DFT results

r2SCAN+rVV10 run on Si₀.₈₆Ca₀.₁₄O₀.₅₀₇N₀.₉₀₂ glass (remark: a learned potential made the glass) finished: density = 2.943 g/cm³, Young's modulus = 182.856 GPa, mean coordination of the cations = 4.364, mean bond length = 1.882 Å, formation energy = -1.775 eV/atom